Calculations on an extra Ga atom in amorphous WSi2 (relaxed from the largest voids, mean over sites) with RPBE on r²SCAN geometries (remark: not checked against measurements; a learned potential made the glass) yield a formation energy in the Ga-rich limit (bulk Ga reference) of 0.58 eV.
With RPBE on rescaled r²SCAN geometries, we obtain for Br diffusing interstitially in Ir1 Si1 in Pnma, orthorhombic (at rest Br takes a site of Si and pushes that atom out) (remark: not checked against measurements; the lowest interstitial has a host atom off its site, which may take a high barrier to reach; the small cell strains the interstitial, raising its energy; the small cell strains the saddle, raising its energy) a diffusion barrier along [010] without ZPE correction of 1.34 eV and an energy barrier for [010] diffusion with zero-point vibrational energy from r2SCAN of 1.34 eV.
Calculations on one H2 molecule in vitreous Na2Si2O5 with r²SCAN on r²SCAN+rVV10 geometries (remark: not checked against measurements; a learned potential made the glass; in some cells the top is approximate, as no saddle converged, or one of the path's saddles is unconfirmed, so the barrier may be too low, or a lower path may be missing) yield a median Ea for permeation (highest transition state on the easiest route through the glass vs. the free gas, n = 5 cells) of 0.70 eV and a median of ETS − E_min for diffusion over 5 cells (TS: highest point of the easiest path through the glass, min: lowest-energy site) of 0.75 eV.
With RPBE-D3//r²SCAN+rVV10, we obtain for SiH(NMe2)3 adsorbed on fluorinated β-Ga2O3(010), with 2.9 terminal F and 8.7 bridging F per nm² (coverage 0.73 per nm², intact) (remark: not checked against measurements; the surface is metastable, as it has a lower form) an E_slab+ads − E_slab − E_ads,free of -2.20 eV.
Calculations on the reaction Cd* + F* + Si(CH3)3(OCH3)(g) → Cd(OCH3)* + SiF(CH3)3(g) at a top Cd atom (originally bonded to 7 F) on (111) facet of CdF2 (1.50 nm² cell) with ωB97M-V//r²SCAN+rVV10 (remark: not checked against measurements; a state may be metastable) yield a ligand-uptake reaction energy of -0.21 eV.
Calculations on an antiparallel bilayer of GaSe-type AlSe on HfSe2 sliding from AbC AccA to AbC BaaB stacking (sites lettered from the bottom, anions in capitals, strained to a common lattice) with optB86b-vdW (remark: not checked against measurements) yield a lattice parameter of 3.740 Å, a change in the electrostatic potential offset (upper vacuum plateau minus lower) of -85.1 mV and a half the magnitude of the change in 2D out-of-plane polarization on switching of 0.377 pC/m.
Calculations on an In atom (neighbours O at 2.08, 2.18, 2.19, 2.21 and 2.27 Å; H at 1.91 Å; nearest metal Ga at 3.11 Å; 1.91 Å from the defect) at an O vacancy holding two H (charge 0; as two H on metals; the missing O was bonded to 4 In; nearest metals In at 2.2 Å, In at 2.2 Å, In at 2.3 Å, In at 2.4 Å and Ga at 3.7 Å) in a-In-Ga-O (cation ratio In:Ga = 2:1) with DFT (r2SCAN) (remark: not checked against measurements; a learned potential made the glass; with the core hole its sign may differ) yield an initial-state In 1s core-level binding energy shift relative to the In average in the defect-free film of 0.00 eV and an initial-state chemical shift of the In 1s XPS binding energy from the same atom's defect-free value of 0.28 eV.
Calculations on a H_i-C_N pair in B1 N1 in F-43m, cubic (charge -1, spin 1/2, about Cs symmetry) with DD-PBE0 on HSE06 geometries (remark: this charge is never the stable one) yield a net spin magnetization summed over all B sites of 0.68 electrons, a net spin magnetization summed over all C sites of 0.01 electrons, a net spin magnetization summed over all H sites of 0.07 electrons and a net spin magnetization summed over all N sites of 0.23 electrons.
Calculations on Mg_Ga in hexagonal GaN (charge -1, C3v symmetry, local vibrational mode: the highest of 2, 2-fold degenerate, in a phonon gap) with HSE06 at r²SCAN's lattice (remark: its lab check passed, but had no case like this) yield a harmonic vibrational frequency of 375 cm⁻¹.
Calculations on interstitial H (charge -1; 4.6 Å into the amorphous Si3N4 from the interface; nearest its centre are H at 0.0 Å, Si at 1.4 Å and N at 2.2 Å) in a stack of Si3N4/Si(001) interface with PBEsol on HSE06 geometries (remark: atoms' shifts narrowly missed their lab check; one small model of the interface) yield an initial-state shift in the 2p binding energy of one silicon atom caused by the defect centered 1.4 Å away of -1.25 eV, a change in N 1s binding energy on introducing the defect (initial-state model, single atom, lower in value of 2 kinds of site 2.2 Å from the defect centre) of -0.55 eV, a defect-induced initial-state N 1s binding-energy shift for one atom 2.2 Å from the defect center (higher-valued of 2 site types at that distance) of -0.31 eV, an initial-state shift in the 1s binding energy of one nitrogen atom caused by the defect centered 2.4 Å away of -0.23 eV, a defect-induced N 1s XPS binding energy shift in the initial-state approximation, averaged over 2 atoms located 2.5 Å from the center of the defect of -0.53 eV and an initial-state shift in the 1s binding energy of one nitrogen atom caused by the defect centered 2.6 Å away of -0.51 eV.
Calculations on Cr_La in A-La2O3 (net spin 3 μB at charge 0 and 4 μB at charge -1) with HSE06 + one-dimensional multiphonon theory (remark: the carrier changes its orbital on the way; one vibration describes it poorly; from an extrapolated curve; depends on where the coupling is taken; such values missed their lab check badly, and real capture can be far faster) yield an electron-capture cross section of the 0 charge state at 300 K, direct multiphonon process of 4.4e-16 cm², an electron-capture cross section of the 0 charge state at 150 K, direct multiphonon process of 3.6e-16 cm², an electron-capture cross section of the 0 charge state at 450 K, direct multiphonon process of 5.4e-16 cm², a nonradiative electron capture coefficient at 300 K, direct multiphonon emission, for a center initially in charge state 0 of 5e-09 cm³/s and an Ea of the electron capture cross section around 300 K, defect initially in charge state 0 of 0.01 eV.
Calculations on the reaction Si-H* + Co(iPr-amd)2 → Si-Co(iPr-amd)* + HiPr-amd (ligand exchange on a hydrogen-ended surface; iPr-amd = N,N'-diisopropylacetamidinato) on H-passivated Si(100)-(2×1), each dimer atom bonded to one H (1.18 nm² cell) with transition-state theory on rev-vdW-DF2//r²SCAN+rVV10 (remark: not checked against measurements; crowded by its periodic images; the products lie above the transition state) yield a log10 of the rate constant in s⁻¹ from the adsorbed state at 100 °C of 4.9, a log10 of the rate constant in s⁻¹ from the adsorbed state at 200 °C of 6.7, a log10 of the rate constant in s⁻¹ from the adsorbed state at 300 °C of 7.8 and a log10 of the rate constant in s⁻¹ from the adsorbed state at 400 °C of 8.6.